Compound & System & Theory & Remark & Result \\
\hline
non-crystalline In–Ga–Zn oxide with [In]:[Ga]:[Zn] = 5:1:3 & In atom (bonded to 5 O; 2.98 Å from the defect) at an O vacancy holding one H (charge +1; as H on metal; the missing O was bonded to 1 Ga and 2 Zn; nearest metals Ga at 1.9 Å, Zn at 2.0 Å, Zn at 2.3 Å, In at 3.0 Å and Ga at 3.4 Å) & r²SCAN & such values missed their lab check, which had only other elements; a learned potential made the glass & quadrupole coupling C_Q of ¹¹⁵In 271 MHz; field-gradient asymmetry η 0.48 \\
gas-phase oxidative addition WCp2 + H2O → WHCp2(OH) & - & ωB97M-V//ωB97X-D3(BJ) & this method missed its lab check on activation energies; strong spin-orbit coupling is left out & activation enthalpy at 298 K (from separated reactants, triplet path) 131.4 kJ/mol \\
amorphous Al2O3 with 7.2 OH/nm² & reaction O-H* + MoF6 → O-MoF5* + HF at a full inhibitor layer of bis(dimethylamino)dimethylsilane (bound by SiMe2(NMe2)2 + H* → SiC4H12N* + C2H7N; 1.8 per nm²), less one molecule per cell,, surface cell area 1.11 nm² & r²SCAN+rVV10 & one patch of a glass that a learned potential made; the slab has a lower form & Bader charge of the reacting O atom at the transition state -1.24 e; Bader charge of the reacting H atom at the transition state 0.68 e; Bader charge of the reacting Mo atom at the transition state 2.97 e; Bader charge of the reacting F atom at the transition state -0.76 e \\
Si(001)-2×1 with all other surface sites capped by H & band of the umbrella of GeH3 bonded to Si (mixed with the umbrella of GeH3 bonded to Ge; one mode per cell) at the reacting site after the step Ge2H6(g) → GeH3* + GeH3* (at neighbouring atoms of two dimers in one row (bare Si and bare Ge)), 2.4 nm² surface cell & PBEsol & not checked against measurements; the product may have lower forms; rough, from few k-points & infrared intensity (per cell, summed over both in-plane directions) 240 km/mol \\